Simulation summary

When an Ag vacancy in SnAg2Te2Se in Cmc21 is calculated with r2SCAN+rVV10 with HSE06 band edges, the (0/1-) CTL above the VBM is 0.08 eV and the (0/1-) CTL below the CBM is 0.45 eV.
We ran PBE0 on Ca on Al's site next to Mg on Al's site in α-Al2O3 in R-3c (remark: the host may rearrange around Ca_Al–Mg_Al(+1)) and found that its (1+/0) CTL above the VBM is 1.00 eV.
We ran PBE0 on the Nb-Si pair (Nb(Hf)–Si(Hf)) in monoclinic hafnium dioxide in P21/c and found that its (2+/1+) CTL above the VBM is 0.85 eV, its (1+/0) CTL above the VBM is 4.45 eV, its (0/1-) CTL above the VBM is 4.79 eV, its (1-/2-) CTL above the VBM is 5.26 eV and its (2-/3-) CTL above the VBM is 5.63 eV.
We ran r2SCAN with HSE06 band edges on La vacancy in La3AgO6 in P2/m (site 2n at 0.39 0.5 0.23) (remark: further charges may be stable) and found that its (1+/0) CTL above the VBM is 1.10 eV, its (1+/0) CTL below the CBM is 1.36 eV, its (0/1-) CTL above the VBM is 1.51 eV, its (0/1-) CTL below the CBM is 0.96 eV, its (1-/3-) CTL above the VBM is 1.80 eV and its (1-/3-) CTL below the CBM is 0.66 eV.
We ran r2SCAN with HSE06 band edges on a substitutional Se impurity at the As site in lanthanum diarsenide (LaAs2) in Cc (4a (0.2, 0.38, 0.1)) (remark: further charges may be stable) and found that its (1+/0) CTL above the VBM is 1.04 eV and its (1+/0) CTL below the CBM is 0.01 eV.
When a native Tb interstitial in Tb2BaS4 in Pnma is calculated with HSE06 (remark: further charges may be stable; 4f levels left out), the (3+/2+) CTL above the VBM is 2.05 eV and the (3+/2+) CTL below the CBM is 0.52 eV.
We ran HSE06 on a substitutional Li impurity at the Be site in Be2PN3 in Cmc21 (remark: further charges may be stable) and found that its (0/1-) CTL above the VBM is 0.95 eV and its (0/1-) CTL below the CBM is 5.38 eV.
We ran r2SCAN with HSE06 band edges on a substitutional F impurity at the O site in melilite-type barium magnesium disilicate (atomic position 4e: 0.36, 0.86, 0.75) and found that its (1+/1-) CTL above the VBM is 4.75 eV and its (1+/1-) CTL below the CBM is 1.52 eV.